Calculated properties

## delta-VN
revPBE results
remark: doubtful: the cell's symmetry or starting geometry may have kept it from a lower structure
density of states within about 0.2 eV of the Fermi level: 0.880 states/eV per atom
mean Fermi velocity: 4.274 10⁵ m/s
shear modulus (Hill average): 156.6 GPa
Young's modulus (Hill average): 400.7 GPa
elastic constant C11: 587.8 GPa
elastic constant C12: 160.6 GPa
lab value: shear modulus = 142 GPa (NaCl type), Young's modulus = 380 GPa (cubic, 298 K); VN (cubic, Fm-3m): C11 = 530 GPa (epitaxial single-crystal film on MgO(001), 1.2 um thick, SAW velocity directional variation), C12 = 121 GPa (epitaxial single-crystal film on MgO(001), 1.2 um thick, SAW velocity directional variation)

## InNi₂Ag₃ (#187), +2% biaxial strain in the (0001) plane, other dimensions held
r²SCAN results
density of states within about 0.2 eV of the Fermi level: 0.597 states/eV per atom
mean in-plane stress, positive in tension: 4.189 GPa

## SnPdCuAu (#156)
LDA results
density of states within about 0.2 eV of the Fermi level: 0.437 states/eV per atom
mean Fermi velocity: 7.499 10⁵ m/s

## Sn6PbSi3 (Cm)
r²SCAN+D3(BJ) results
density of states within about 0.2 eV of the Fermi level: 0.018 states/eV per atom